amorphous InGaZnO₄ with a low mass density of 5.53 g cm⁻³, O atom (bonded to 2 In and 2 Zn; 3.62 Å from the defect) at interstitial H (charge -1; as a hydroxyl; nearest metals Zn at 2.4 Å, Zn at 2.6 Å, In at 2.8 Å, Zn at 3.2 Å and In at 3.3 Å) / LAK on r2SCAN geometries (remark: such values missed their lab check; a learned potential made the glass; metals trap two of the electrons, and in HSE06 such forms are almost never as stable as charge +1) / ¹⁷O NMR quadrupolar coupling parameter C_Q: 0.95 MHz
amorphous In-Ga-Zn oxide (In:Ga:Zn = 1:1:2), O atom (bonded to 1 Ga and 3 Zn; 2.87 Å from the defect) at an O vacancy holding one H (charge +1; as H on metal; the missing O was bonded to 1 In and 2 Zn; nearest metals Zn at 1.8 Å, Zn at 1.9 Å, In at 2.8 Å, Zn at 2.8 Å and Zn at 3.3 Å) / LAK on r2SCAN geometries (remark: such values missed their lab check; a learned potential made the glass) / ¹⁷O NMR quadrupolar coupling parameter C_Q: -2.35 MHz